Simulation summary

Task: estimate the DFT-r2SCAN result for Tl12Ru12O41 [I-4m2].
Answer: bulk modulus 160 GPa

Q: What does DFT-r2SCAN give for SrSc2O4 [Cmcm, No. 63]?
A: The bulk modulus is 155 GPa.

Task: estimate the DFT-r2SCAN result for Co2Pt2N [I4/mmm].
Answer: bulk modulus 231 GPa

Q: What does DFT-r2SCAN give for Mn4Co5Ga [P4/mmm]?
A: The bulk modulus is 191 GPa.

Q: What does r²SCAN+rVV10 give for Hg2PdAu2F18 [P-3]?
A: The bulk modulus is 28 GPa.

Task: estimate the DFT-r2SCAN result for BaHf2N3 [P-3m1, No. 164].
Answer: bulk modulus 170 GPa

Task: estimate the DFT-r2SCAN result for Ti2SnN [P63/mmc, No. 194].
Answer: bulk modulus 140 GPa

Task: estimate the r²SCAN+U result for Ca2Fe2O5 [P-3m1].
Answer: bulk modulus 136 GPa

Q: What does DFT-r2SCAN give for anhydrous carnotite (KUVO6)?
A: The bulk modulus is 37 GPa.

Q: What does DFT-r2SCAN give for Pr2ScGaO6 [P21/c, No. 14]?
A: The bulk modulus is 179 GPa.

Task: estimate the r²SCAN+U result for FeInV2O8 [C2/m, No. 12].
Answer: bulk modulus 94 GPa

Q: What does r²SCAN+rVV10 give for Ba2PaAs3 [C2/m, No. 12]?
A: The bulk modulus is 56 GPa.

Task: estimate the DFT-r2SCAN result for Ru4Al3 [R-3].
Answer: bulk modulus 231 GPa

Q: What does r²SCAN+rVV10 give for CuNbF8 [P-1, No. 2]?
A: The bulk modulus is 25 GPa.

Q: What does r²SCAN+rVV10 give for Si9Se2 [P-4m2, No. 115]?
A: The bulk modulus is 49 GPa.

Task: estimate the r²SCAN+rVV10 result for Hf3TeSe5 [P31m, No. 157].
Answer: bulk modulus 32 GPa